DFT results

compound  symmetry  theory  result
CdHF  #216  HSE06 hybrid DFT  computed band gap 3.49 eV
SrGaGeH  P3m1  DFT (PBEsol)  elastic constant C13 22.77 GPa; elastic constant C33 66.60 GPa; elastic constant C44 42.41 GPa; Poisson's ratio (Hill average) 0.180; longitudinal speed of sound in a polycrystal 4.610 km/s; transverse speed of sound in a polycrystal 2.879 km/s
Hf2WSiO8  #6  r2SCAN meta-GGA  formation energy -3.00 eV per atom
Mg3SSe2  #119  r2SCAN meta-GGA  elastic constant C33 66.59 GPa; elastic constant C44 27.73 GPa; Poisson's ratio (Hill average) 0.342; longitudinal speed of sound in a polycrystal 5.199 km/s; transverse speed of sound in a polycrystal 2.546 km/s; elastic Debye temperature 291.5 K